Calculated properties

We ran r2SCAN+rVV10//rev-vdW-DF2 on the reaction H2* → 2 H* on Ru(0001) precovered with 1.3 cymene per nm² (1.59 nm² cell, cymene: p-cymene) (remark: the same calculation in rev-vdW-DF2 missed its lab check on clean surfaces' barriers; the clean surface's cell may differ in width; the top lies below the separated reactants or products) and found that its ΔE_TS relative to the clean surface (gas-phase reference for both) is 0.03 eV.
When the reaction Mo(C6H6)2* → Mo(cyclo[CCHCHCHCHCH])(C6H6)* + H* on Mo(110) precovered with 1.7 C6H6 per nm² (in-plane cell area 1.75 nm²) is calculated with RPBE//rev-vdW-DF2, the ΔE_TS relative to the clean surface (gas-phase reference for both) is 0.97 eV.
We ran r2SCAN+rVV10//rev-vdW-DF2 on the reaction Rh(acac)(cod)* → Rh(cod)* + acac* on Rh(111) precovered with 10.2 H per nm² (1.57 nm² cell, acac: acetylacetonate, cod: 1,5-cyclooctadiene) (remark: the same calculation in rev-vdW-DF2 missed its lab check on clean surfaces' barriers; DFT didn't follow the whole path; the slab's lower magnetic state isn't used; the clean surface's value is doubtful) and found that its ΔE_TS relative to the clean surface (gas-phase reference for both) is 0.31 eV.
When the reaction Ir(EtCp)(cod)* → Ir(cod)* + (EtCp)* on Ir(111) precovered with 3.7 NH per nm² (1.61 nm² cell, cod: 1,5-cyclooctadiene) is calculated with RPBE//rev-vdW-DF2 (remark: the search may have missed a lower arrangement of the layer; the saddle is mainly another motion than the bond's breaking; it binds differently on the clean surface; the clean surface's value is doubtful), the ΔE_TS relative to the clean surface (gas-phase reference for both) is 0.73 eV.
We ran RPBE//rev-vdW-DF2 on the reaction Ni(iPr-amd)2* → Ni(CH3CH(CH2)NC(CH3)NCH(CH3)CH3)(iPr-amd)* + H* on Al/Ni-terminated NiAl(110) precovered with 0.6 iPr-amd per nm² (1.64 nm² cell, iPr-amd: N,N'-diisopropylacetamidinate) (remark: the clean surface was searched harder than the layer) and found that its ΔE_TS relative to the clean surface (gas-phase reference for both) is 0.92 eV.
We ran optB88-vdW//rev-vdW-DF2 on the reaction Cu(acac)2* → Cu(acac)* + acac* on Al-terminated θ-CuAl2(001) precovered with 15.9 Al per nm² (1.83 nm² cell, acac: acetylacetonate) (remark: the same calculation in rev-vdW-DF2 missed its lab check on clean surfaces' barriers; the saddle is mainly another motion than the bond's breaking; the clean surface's value is doubtful) and found that its ΔE_TS relative to the clean surface (gas-phase reference for both) is -0.01 eV.
When the reaction Si3H8* + Cl* → SiH3SiH2SiH2* + HCl* on Si-terminated C54-TiSi2(111) precovered with 10.3 Cl per nm² (in-plane cell area 1.36 nm²) is calculated with r2SCAN+rVV10//rev-vdW-DF2 (remark: the same calculation in rev-vdW-DF2 missed its lab check on clean surfaces' barriers; the layer has a lower arrangement that the search missed; the barrier may be too high, as the path starts above the reactants' lowest state; the surface itself rearranges; may include a further rebuilding of the surface; it binds differently on the clean surface), the ΔE_TS relative to the clean surface (gas-phase reference for both) is 2.82 eV.
We ran RPBE//rev-vdW-DF2 on the formation of Mo* and Cl* from MoCl* on Si-terminated tetragonal MoSi2(112) precovered with 12.1 × 10¹⁴ O atoms/cm² (in-plane cell area 1.24 nm²) (remark: the layer has a lower arrangement that the search missed; the saddle has no imaginary mode on a rigid slab; the surface itself rearranges; the layer rearranges into a higher form than its reference, and a lower one may exist; may include a further rebuilding of the surface) and found that its ΔE_TS relative to the clean surface (gas-phase reference for both) is 1.26 eV.